Simulation summary

[N12] MnFeCu2Te4 (P-42m) (remark: not the ground state): net magnetic moment = 0.6 μB/atom
[TM] Fe-Pt-Ni compound Fe2PtNi (No. 119): net magnetic moment = 1.7 μB/atom